We ran HSE06 on r²SCAN geometries on the perfect dislocation of pure screw character in cubic InP (F-43m) (Burgers vector 1/2⟨110⟩, line along ⟨110⟩, core structure: shuffle set, in the middle of a six-membered ring, dipole array with cores 20 Å apart) (remark: this method missed its lab check) and found that its energy of the highest occupied state above the bulk valence band maximum, for a bulk band gap of 1.36 eV is 0.16 eV and its LUMO energy above the bulk valence-band edge, with a bulk bandgap of 1.36 eV is 1.15 eV.
When the perfect screw dislocation in AlAs (F-43m) (Burgers vector 1/2⟨110⟩, line along ⟨110⟩, core structure: glide set, reconstructed with a double period, dipole array with cores 20 Å apart) is calculated with HSE06 on r²SCAN geometries (remark: this method missed its lab check), the energy of the highest occupied state above the bulk valence band maximum, for a bulk band gap of 2.09 eV is 0.23 eV and the LUMO energy above the bulk valence-band edge, with a bulk bandgap of 2.09 eV is 1.82 eV.
We ran r2SCAN meta-GGA on the perfect dislocation of 60° character in cubic ZnS (F-43m) (1/2⟨110⟩(111) slip system, line along ⟨110⟩, most stable core structure found, dipole array with a core–core distance of 18 Å) (remark: the same calculation in HSE06 missed its lab check) and found that its topmost filled level over both cores, measured from the top of the bulk valence band, at a bulk gap of 2.71 eV is 0.96 eV and its lowest empty electronic level of the two cores, referenced to the bulk E_v (E_g,bulk = 2.71 eV) is 2.48 eV.
We ran HSE06 on r²SCAN geometries on the 30° Shockley partial dislocation in cubic CdTe (F-43m) (Burgers vector 1/6⟨112⟩, line along ⟨110⟩, glide plane (111), core structure: shuffle set, without the glide set's core column, dipole array with cores 21 Å apart) (remark: this method missed its lab check; the cell has little or no gap, so it may not be converged) and found that its topmost filled level over both cores, measured from the top of the bulk valence band, at a bulk gap of 1.52 eV is 0.92 eV and its lowest empty electronic level of the two cores, referenced to the bulk E_v (E_g,bulk = 1.52 eV) is 1.16 eV.